r2SCAN+rVV10 run on BTa4Te8 (space group Pbam, orthorhombic), point defect Cu_{i} finished: binding energy of a single interstitial Cu atom = -0.18 eV, relaxation volume of one Cu interstitial = 9.6 Å^3, change in total magnetic moment of the cell on adding one Cu atom = 0.00 μB